DFT results

HfPt3B in Pm-3m was studied in MS2, where its mean density of states in a window of roughly ±0.2 eV centred on EF equals 0.751 states/eV per atom.
Within vdW-DF-C09, Ru4PdSi5 in P4/mmm is found to have a mean density of states in a window of roughly ±0.2 eV centred on EF of 0.203 states/eV per atom.
ZrTi3C2 in Pm was studied in r2SCAN, where its mean density of states in a window of roughly ±0.2 eV centred on EF equals 0.603 states/eV per atom, its direction-averaged Drude plasma frequency equals 3.245 eV and its orientationally averaged ρλ figure of merit equals 14.81 10⁻¹⁶ Ω m².
Within HSE06, Mo3Rh5 in Amm2 (remark: doubtful: the average over energy may be far from the value at the Fermi level itself, and can even change the other way) is found to have a mean density of states in a window of roughly ±0.2 eV centred on EF of 0.499 states/eV per atom.
Within mBEEF, SrAg5 in F-43m is found to have a mean density of states in a window of roughly ±0.2 eV centred on EF of 0.426 states/eV per atom.
Within SCAN, HfNi2Si2 in I4/mmm (pressure: 10 GPa) is found to have a mean density of states in a window of roughly ±0.2 eV centred on EF of 0.504 states/eV per atom.
Within r2SCAN, Ag3Al5 in P4mm is found to have a mean density of states in a window of roughly ±0.2 eV centred on EF of 0.257 states/eV per atom.
SrAu2Si2 in I4/mmm was studied in r2SCAN, where its mean density of states in a window of roughly ±0.2 eV centred on EF equals 0.292 states/eV per atom, its direction-averaged Drude plasma frequency equals 5.647 eV, its intraband plasma frequency ωp (E ∥ ab) equals 5.379 eV, its unscreened plasma frequency along c equals 6.147 eV, its orientationally averaged ρλ figure of merit equals 14.40 10⁻¹⁶ Ω m² and its resistivity–mean free path product in the basal plane equals 15.85 10⁻¹⁶ Ω m².
Within PBEsol, CaHg2Sb2 in P-3m1 is found to have a mean density of states in a window of roughly ±0.2 eV centred on EF of 0.156 states/eV per atom, an elastic constant C11 of 69.95 GPa, an elastic constant C12 of 43.47 GPa, an elastic constant C13 of 27.23 GPa, an elastic constant C33 of 59.91 GPa and an elastic constant C44 of -0.85 GPa.
Within GAM, HfZrCSe in R3m (constrained to the HfZrCS lattice) is found to have a mean density of states in a window of roughly ±0.2 eV centred on EF of 0.105 states/eV per atom.
TaSn2S2Se4 in P3m1 was studied in PBEsol, where its mean density of states in a window of roughly ±0.2 eV centred on EF equals 0.312 states/eV per atom.
LaMgAuAg in R3m was studied in PBEsol, where its mean density of states in a window of roughly ±0.2 eV centred on EF equals 0.676 states/eV per atom, its average band velocity magnitude at EF equals 5.010 10⁵ m/s, its polycrystalline shear modulus in the Voigt-Reuss-Hill approximation equals 26.18 GPa, its E_Hill equals 69.57 GPa, its elastic constant C11 equals 113.8 GPa and its elastic constant C12 equals 55.93 GPa.
Ta2Pb in I4/mmm was studied in HSEsol, where its mean density of states in a window of roughly ±0.2 eV centred on EF equals 0.291 states/eV per atom, its average band velocity magnitude at EF equals 6.257 10⁵ m/s, its polycrystalline shear modulus in the Voigt-Reuss-Hill approximation equals 91.65 GPa, its E_Hill equals 234.4 GPa, its elastic constant C11 equals 273.2 GPa and its elastic constant C12 equals 146.3 GPa.
Within HSE12, HfRhCuSi2 in I-4m2 is found to have a mean density of states in a window of roughly ±0.2 eV centred on EF of 0.265 states/eV per atom.
MgCuTe2 in Amm2 was studied in LDA, where its mean density of states in a window of roughly ±0.2 eV centred on EF equals 0.385 states/eV per atom, its average band velocity magnitude at EF equals 5.513 10⁵ m/s, its direction-averaged Drude plasma frequency equals 3.696 eV and its orientationally averaged ρλ figure of merit equals 21.26 10⁻¹⁶ Ω m².
Within LDA, ScAuSn in P63mc is found to have a mean density of states in a window of roughly ±0.2 eV centred on EF of 0.258 states/eV per atom.